Calculated properties

Na2IrCuH6 (P-3m1), 193Ir Mössbauer spectrum by r2SCAN → Ir Mössbauer isomer shift with respect to iridium metal 0.30 mm/s